## an O vacancy near the interface of amorphous La2O3 on amorphous HfO2, 1.5 Å into the amorphous La2O3 from interface 2, at a site bonded to 1 Hf + 2 La
HSE results
remark: one site in one model; the glass itself may hold the carrier; this method missed its lab check
(+1/0) charge transition level above the a-La$_2$O$_3$ VBM: 3.99 eV
(+1/0) charge transition level below the CBM of amorphous La$_2$O$_3$: 0.73 eV
(+1/0) charge transition level above the a-HfO$_2$ VBM: 4.72 eV
(+1/0) charge transition level below the CBM of amorphous HfO$_2$: 0.83 eV